bare Cu(111), ordered monolayer of the phosphonic acid C10H6F17O3P (R-PO(OH)2 → RPO3H* + ½ H2, R = 1H,1H,2H,2H-perfluorodecyl), 2.6 molecules per nm², 1 per cell
functional: rev-vdW-DF2
remark: this kind of calculation missed its lab check; such changes were mostly too negative
ΔΦ: -0.88 eV